Calculated properties

rev-vdW-DF2 gives W_4 cluster on the clean α-MoO3(010) surface (lowest-energy structure found, unreacted with the surface) (remark: the same calculation in r2SCAN+rVV10 missed its lab check; an atom lies within the surface; includes a change of depth between the clusters; a larger cell may hold a lower, longer shape; rests on an intact structure that is metastable against reacting with the surface) a dissociation energy into adsorbed 2-atom and 2-atom clusters of -0.27 eV.
HSE06+D3(BJ)//r2SCAN+rVV10 gives a 4-atom Cu cluster on Si(110), with one H on each top Si atom (lowest form found, unreacted with the surface) (remark: the same calculation in r2SCAN+rVV10 missed its lab check; includes a change of depth between the clusters; rests on an intact structure that is metastable against reacting with the surface) a dissociation energy into adsorbed 2-atom and 2-atom clusters of 1.53 eV.